Task: estimate the DFT-HSE06 result for Co$_{4}$ZnIn$_{3}$ (space group P4/mmm).
Answer: C33 252.9 GPa, C44 97.22 GPa, VRH Poisson's ratio 0.269, isotropic aggregate V$_{P}$ 5.282 km s⁻¹, aggregate shear-wave velocity V$_{S}$ 2.969 km s⁻¹ and elastic-constant Debye temperature T$_{D}$ 409.8 K

Task: estimate the DFT-PBEsol result for Mg$_{2}$GeO$_{4}$ (space group I$\bar{4}$2d).
Answer: C33 100.3 GPa and C44 58.85 GPa

Q: What does DFT-r2SCAN give for MgTaPt$_{6}$ (space group P4/mmm)?
A: The C33 is 343.3 GPa, the C44 is 129.4 GPa, the VRH Poisson's ratio is 0.305, the isotropic aggregate V$_{P}$ is 4.533 km s⁻¹, the aggregate shear-wave velocity V$_{S}$ is 2.400 km s⁻¹ and the elastic-constant Debye temperature T$_{D}$ is 321.2 K.

Task: estimate the rev-vdW-DF2 result for SnP (space group R$\bar{3}$m).
Answer: C33 49.59 GPa, C44 10.99 GPa and VRH Poisson's ratio 0.266